First-principles data

At the HSE06 on r2SCAN geometries level, a Zn atom (bonded to 4 O; to 5 O without the defect; 2.01 Å from the defect) at an O vacancy holding two H (charge +2; as one H on metal and a hydroxyl; the missing O was bonded to 1 In, 1 Ga and 2 Zn; nearest metals In at 1.8 Å, Zn at 2.0 Å, Zn at 2.2 Å, Ga at 2.4 Å and Zn at 3.6 Å) in non-crystalline In–Ga–Zn oxide with [In]:[Ga]:[Zn] = 2:1:1 (remark: such values missed their lab check; a learned potential made the glass) shows a zinc-67 quadrupolar coupling C_Q of -17.6 MHz. At the HSE06 on r2SCAN geometries level, a Zn atom (bonded to 4 O; to 5 O without the defect; 2.65 Å from the defect) at an O vacancy holding one H (charge +1; as H on metal; the missing O was bonded to 1 Ga and 3 Zn; nearest metals Ga at 1.9 Å, Zn at 2.1 Å, Zn at 2.7 Å, Zn at 3.3 Å and Zn at 3.4 Å) in low-density non-crystalline InGaZnO4 (mass density 5.53 g/cm³) (remark: such values missed their lab check; a learned potential made the glass) shows a zinc-67 quadrupolar coupling C_Q of 40.0 MHz. At the r2SCAN level, a Zn atom (bonded to 4 O; 3.38 Å from the defect) at an O vacancy (charge +2; the missing O was bonded to 2 In and 2 Zn; nearest metals Zn at 1.8 Å, Zn at 2.4 Å, In at 2.6 Å, Zn at 2.6 Å and In at 2.7 Å) in amorphous In-Zn oxide (In:Zn = 1:3) (remark: such values missed their lab check; a learned potential made the glass) shows a zinc-67 quadrupolar coupling C_Q of 20.0 MHz and an asymmetry parameter η of the electric field gradient tensor of 0.10. According to r2SCAN with semicore states, a Zn atom (bonded to 4 O at 1.87 to 2.03 Å) in non-crystalline In–Ga–Zn oxide with [In]:[Ga]:[Zn] = 4:2:3 (quenched structure 2, no defects) (remark: such values missed their lab check; a learned potential made the glass) has a zinc-67 quadrupolar coupling C_Q of 20.3 MHz. According to r2SCAN, a Zn atom (bonded to 4 O at 1.92 to 2.04 Å) in amorphous In-Ga-Zn oxide (In:Ga:Zn = 5:1:3) (defect-free, quenched sample 2) (remark: such values missed their lab check; a learned potential made the glass) has a zinc-67 quadrupolar coupling C_Q of -16.9 MHz and an asymmetry parameter η of the electric field gradient tensor of 0.36. According to HSE06 on r2SCAN geometries, a Zn atom (bonded to 3 O; 3.77 Å from the defect) at interstitial H (charge +1; as a hydroxyl; nearest metals Ga at 2.4 Å, In at 2.7 Å, In at 2.7 Å, Ga at 2.9 Å and Ga at 3.1 Å) in amorphous In-Ga-Zn oxide (In:Ga:Zn = 4:1:1) (remark: such values missed their lab check; a learned potential made the glass) has a zinc-67 quadrupolar coupling C_Q of 55.0 MHz. According to r2SCAN, a Zn atom (bonded to 4 O; 3.11 Å from the defect) at interstitial H (charge +1; as a hydroxyl; nearest metals Zn at 2.4 Å, In at 2.8 Å, Zn at 2.8 Å, Zn at 2.8 Å and In at 2.9 Å) in amorphous In-Zn oxide (In:Zn = 1:5) (remark: such values missed their lab check; a learned potential made the glass; includes a lasting rearrangement of the glass) has a zinc-67 quadrupolar coupling C_Q of 23.2 MHz and an asymmetry parameter η of the electric field gradient tensor of 0.38. According to LAK on r2SCAN geometries, a Zn atom (bonded to 4 O; 2.52 Å from the defect) at interstitial H (charge +1; as a hydroxyl; nearest metals Zn at 2.4 Å, Zn at 2.5 Å, Ga at 2.6 Å, Zn at 2.7 Å and In at 2.7 Å) in non-crystalline In–Ga–Zn oxide with [In]:[Ga]:[Zn] = 1:3:2 (remark: such values missed their lab check; a learned potential made the glass) has a zinc-67 quadrupolar coupling C_Q of 24.2 MHz. At the r2SCAN level, a Zn atom (bonded to 4 O; 3.19 Å from the defect) at an O vacancy holding two H (charge 0; as two H on metals; the missing O was bonded to 2 In and 2 Zn; nearest metals Zn at 1.8 Å, In at 2.2 Å, In at 2.4 Å, Zn at 3.0 Å and Ga at 3.4 Å) in non-crystalline In–Ga–Zn oxide with [In]:[Ga]:[Zn] = 1:1:2 (remark: such values missed their lab check; a learned potential made the glass) shows a zinc-67 quadrupolar coupling C_Q of -16.0 MHz and an asymmetry parameter η of the electric field gradient tensor of 0.76. At the r2SCAN level, a Zn atom (neighbours O at 1.94, 2.01, 2.06 and 2.13 Å; H at 1.91 Å; nearest metal Zn at 2.99 Å; 1.91 Å from the defect) at interstitial H (charge -1; as H on metal; nearest metals Zn at 1.9 Å, In at 1.9 Å, In at 2.1 Å, In at 3.2 Å and In at 3.3 Å) in non-crystalline In–Ga–Zn oxide with [In]:[Ga]:[Zn] = 2:2:1 (remark: such values missed their lab check; a learned potential made the glass; usually not the lowest form at this charge; the sign means little, as η is near 1) shows a zinc-67 quadrupolar coupling C_Q of -18.2 MHz and an asymmetry parameter η of the electric field gradient tensor of 0.95. According to HSE06 on r2SCAN geometries, a Zn atom (bonded to 4 O; 3.80 Å from the defect) at interstitial H (charge -1; as H on metal; nearest metals Zn at 1.7 Å, Zn at 1.8 Å, In at 2.1 Å, Zn at 3.1 Å and Zn at 3.7 Å) in amorphous indium-zinc oxide (1:2 In:Zn) (remark: such values missed their lab check; a learned potential made the glass; usually not the lowest form at this charge; the sign means little, as η is near 1) has a zinc-67 quadrupolar coupling C_Q of 17.8 MHz. According to LAK on r2SCAN geometries, a Zn atom (bonded to 4 O at 1.91 to 2.10 Å) in amorphous gallium-zinc oxide (1:2 Ga:Zn) (quenched structure 2, no defects) (remark: such values missed their lab check; a learned potential made the glass; the sign means little, as η is near 1) has a zinc-67 quadrupolar coupling C_Q of -22.4 MHz.